Computed values

| Crystal | Case | Method | Remark | Mean F-In ICOHP for added F bonded to 2 In [eV] | ICOBI-derived mean bond order of F–In bonds formed by added F having 2 In in the first coordination shell |
|---|---|---|---|---|---|
| fluorinated bixbyite In2O3(111), with 3.4 bridging F per nm², after replacing 2.3 O per nm² by 2 F each | 1.78 nm² cell | r2SCAN+rVV10 | a rebuilt layer, which a real surface needn't reach; from a provisional projection | -3.23 | 0.33 |